First-principles data

At the PBEsol on HSE06 geometries level, a Si dangling bond (backed by three Si, a model of the Pb1 centre) (charge 0; spin moment 1 μB; 0.6 Å into the Si from the interface; nearest its centre are Si at 0.0 Å, Si at 2.3 Å and Si at 2.3 Å) in a stack of nitrided SiO2 on Si(001) (remark: atoms' shifts narrowly missed their lab check; one small model of the interface) shows a defect-induced initial-state ΔEB(Si 2p) for one atom at a distance of 0.0 Å from the defect center of 0.17 eV, a defect-induced initial-state Si 2p binding-energy shift averaged over 2 atoms 2.3 Å from the defect center of 0.04 eV, a defect-induced initial-state ΔEB(Si 2p) for one atom at a distance of 2.4 Å from the defect center of 0.01 eV, a defect-induced initial-state ΔEB(O 1s) for one atom at a distance of 3.2 Å from the defect center of -0.01 eV, a defect-induced initial-state ΔEB(O 1s) for one atom at a distance of 3.3 Å from the defect center of 0.00 eV and a defect-induced initial-state ΔEB(O 1s) for one atom at a distance of 3.4 Å from the defect center of 0.00 eV.